formula	symmetry	method	result
triclinic Ni3Cu2Al3	No. 2	r2SCAN	PDOS(EF) of nickel 3d orbitals per eV per atom of Ni 0.53; PDOS(EF) of copper 3d orbitals per eV per atom of Cu 0.11; PDOS(EF) of aluminum 3p orbitals per eV per atom of Al 0.31
Pd6Ag5As	Immm	r2SCAN	PDOS(EF) of palladium 4d orbitals per eV per atom of Pd 0.23; PDOS(EF) of silver 4d orbitals per eV per atom of Ag 0.049; PDOS(EF) of arsenic 4s orbitals per eV per atom of As 0.069; PDOS(EF) of arsenic 4p orbitals per eV per atom of As 0.49